| Crystal | Symmetry | Functional | Lowest zone-center optical phonon frequency (negative if imaginary) [1/cm] |
|---|---|---|---|
| tetragonal ordered TiSi0.5Sn0.5 | #119 | optPBE-vdW | 117.3 |